First-principles data

Task: estimate the rev-vdW-DF2 result for a 2D sheet of monoclinic Hf2 S3 Te3 V1 [Cm] (2-layer stack) (remark: doubtful: the average over energy may be far from the value at the Fermi level itself, and can even change the other way).
Answer: electronic density of states near the Fermi level (within about 0.2 eV) 0.700 states/eV per atom

Q: What does PBE give for the C54 TiSi₂ (010) surface [Fddd] (10.2 Å thick film)?
A: The electronic density of states near the Fermi level (within about 0.2 eV) is 0.535 states/eV per atom.

Q: What does PBEsol give for RuIrSi2 [P4/mmm]?
A: The electronic density of states near the Fermi level (within about 0.2 eV) is 0.659 states/eV per atom and the Fermi-surface average of vF is 3.476 10⁵ m/s.

Task: estimate the LDA result for tetragonal thorium platinum silicide ThPt₂Si₂ [P4/nmm].
Answer: electronic density of states near the Fermi level (within about 0.2 eV) 0.333 states/eV per atom